{"compound": "LaPdO3 (lanthanum palladium oxide)", "space_group": "R-3c", "method": "r2SCAN meta-GGA", "resistivity times mean free path along worst axis [×10⁻¹⁶ Ω m²]": 20.2, "spin polarisation of current [%]": 25}
{"compound": "Ac2AgOsO8 (actinium silver osmium oxide)", "space_group": "P-1", "method": "r2SCAN meta-GGA", "resistivity times mean free path along worst axis [×10⁻¹⁶ Ω m²]": 183}
{"compound": "Y6PdAl intermetallic", "space_group": "I4/mmm", "method": "r2SCAN meta-GGA", "resistivity times mean free path along worst axis [×10⁻¹⁶ Ω m²]": 64.8}
{"compound": "Cu6Zn2Al intermetallic", "space_group": "C2/m", "method": "r2SCAN meta-GGA", "resistivity times mean free path along worst axis [×10⁻¹⁶ Ω m²]": 9.30}
{"compound": "AgNbS2 (silver niobium sulfide)", "space_group": "P63/mmc", "method": "r2SCAN meta-GGA", "resistivity times mean free path along worst axis [×10⁻¹⁶ Ω m²]": 256}
{"compound": "La2NiRh3Ga4", "space_group": "P-4m2", "method": "r2SCAN meta-GGA", "resistivity times mean free path along worst axis [×10⁻¹⁶ Ω m²]": 28.9, "spin polarisation of current [%]": 5}
{"compound": "Mg4Ga2Bi intermetallic", "space_group": "I-4m2", "method": "r2SCAN meta-GGA", "resistivity times mean free path along worst axis [×10⁻¹⁶ Ω m²]": 34.4}
{"compound": "LaRhAuSi2 (lanthanum rhodium gold silicide)", "space_group": "I-4m2", "method": "r2SCAN meta-GGA", "resistivity times mean free path along worst axis [×10⁻¹⁶ Ω m²]": 14.3}
{"compound": "ZrNi2Pt intermetallic", "space_group": "P4/mmm", "method": "r2SCAN meta-GGA", "resistivity times mean free path along worst axis [×10⁻¹⁶ Ω m²]": 74.3}
{"compound": "Pd3Au intermetallic", "space_group": "Pmmn", "method": "r2SCAN meta-GGA", "resistivity times mean free path along worst axis [×10⁻¹⁶ Ω m²]": 14.7, "spin polarisation of current [%]": -1}
{"compound": "La2Cu4AgAl3 intermetallic", "space_group": "P-4m2", "method": "r2SCAN meta-GGA", "resistivity times mean free path along worst axis [×10⁻¹⁶ Ω m²]": 21.6}
{"compound": "LaMgPt2Ge2 (lanthanum magnesium platinum germanide)", "space_group": "P-3m1", "method": "r2SCAN meta-GGA", "resistivity times mean free path along worst axis [×10⁻¹⁶ Ω m²]": 21.2}
{"compound": "CrCoPt2", "space_group": "P4/mmm", "method": "r2SCAN meta-GGA", "resistivity times mean free path along worst axis [×10⁻¹⁶ Ω m²]": 13.3, "spin polarisation of current [%]": 40}
{"compound": "Li3Pd4Ge", "space_group": "I4/mmm", "method": "r2SCAN meta-GGA", "resistivity times mean free path along worst axis [×10⁻¹⁶ Ω m²]": 16.5}
{"compound": "Ca2YZrAs4 (calcium yttrium zirconium arsenide)", "space_group": "P2/m", "method": "r2SCAN meta-GGA", "resistivity times mean free path along worst axis [×10⁻¹⁶ Ω m²]": 48.2}
{"compound": "MnFe14Si (manganese iron silicide)", "space_group": "Cmmm", "method": "r2SCAN meta-GGA", "resistivity times mean free path along worst axis [×10⁻¹⁶ Ω m²]": 14.3, "spin polarisation of current [%]": 41}
{"compound": "Ca2NiSi (calcium nickel silicide)", "space_group": "Amm2", "method": "r2SCAN meta-GGA", "resistivity times mean free path along worst axis [×10⁻¹⁶ Ω m²]": 110}
{"compound": "ZrPdGa5 intermetallic", "space_group": "P4/mmm", "method": "r2SCAN meta-GGA", "resistivity times mean free path along worst axis [×10⁻¹⁶ Ω m²]": 22.5}
{"compound": "Sr2Pt7GaP3 (strontium platinum gallium phosphide)", "space_group": "I-4m2", "method": "r2SCAN meta-GGA", "resistivity times mean free path along worst axis [×10⁻¹⁶ Ω m²]": 367}
{"compound": "HfCoAs2 (hafnium cobalt arsenide)", "space_group": "P4/nmm", "method": "r2SCAN meta-GGA", "resistivity times mean free path along worst axis [×10⁻¹⁶ Ω m²]": 25.6, "spin polarisation of current [%]": 9}
{"compound": "SrCaNi intermetallic", "space_group": "P21/m", "method": "r2SCAN+rVV10", "resistivity times mean free path along worst axis [×10⁻¹⁶ Ω m²]": 46.7}
{"compound": "LaInBi2 intermetallic", "space_group": "P4/mmm", "method": "r2SCAN+rVV10", "resistivity times mean free path along worst axis [×10⁻¹⁶ Ω m²]": 16.9}
{"compound": "SrLa2Se3", "space_group": "Immm", "method": "r2SCAN+rVV10", "resistivity times mean free path along worst axis [×10⁻¹⁶ Ω m²]": 24.8}
{"compound": "RhZn5 intermetallic", "space_group": "P-62m", "method": "r2SCAN meta-GGA", "resistivity times mean free path along worst axis [×10⁻¹⁶ Ω m²]": 10.1}
{"compound": "CaLa2Rh4Sb3", "space_group": "P-4m2", "method": "r2SCAN meta-GGA", "resistivity times mean free path along worst axis [×10⁻¹⁶ Ω m²]": 37.4, "spin polarisation of current [%]": 17}
{"compound": "Ce2Fe17H3 (cerium iron hydride)", "space_group": "R-3m", "method": "r2SCAN meta-GGA", "resistivity times mean free path along worst axis [×10⁻¹⁶ Ω m²]": 27.4, "spin polarisation of current [%]": 82}
{"compound": "ScTi5Pd6 intermetallic", "space_group": "Immm", "method": "r2SCAN meta-GGA", "resistivity times mean free path along worst axis [×10⁻¹⁶ Ω m²]": 18.1}
{"compound": "SrPtGe2 (strontium platinum germanide)", "space_group": "Cmcm", "method": "r2SCAN meta-GGA", "resistivity times mean free path along worst axis [×10⁻¹⁶ Ω m²]": 44.0}
{"compound": "SrZn3Sn3 intermetallic", "space_group": "R-3m", "method": "r2SCAN meta-GGA", "resistivity times mean free path along worst axis [×10⁻¹⁶ Ω m²]": 57.4}
{"compound": "SrIr2SiAs", "space_group": "I4mm", "method": "r2SCAN meta-GGA", "resistivity times mean free path along worst axis [×10⁻¹⁶ Ω m²]": 26.1}
{"compound": "Ti3Co2Ag", "space_group": "P4/mmm", "method": "r2SCAN meta-GGA", "resistivity times mean free path along worst axis [×10⁻¹⁶ Ω m²]": 22.7, "spin polarisation of current [%]": 42}
{"compound": "Pd5Zn2", "space_group": "C2/c", "method": "r2SCAN meta-GGA", "resistivity times mean free path along worst axis [×10⁻¹⁶ Ω m²]": 19.9}